We ran r2SCAN+rVV10 on a surface Ru atom (bonded to 9 Ru, and to O of the adsorbate; level with the adsorbate-free surface's top heavy atom; one of 2 alike) beside intact adsorbed acetylacetone (enol) on bare Ru(0001) (coverage 0.99 per nm²) and found that its lower end of the Ru–Ru bond-length range is 2.57 angstrom, its largest bonded Ru–Ru distance is 2.74 angstrom and its d(Ru–O_ads) is 2.21 angstrom.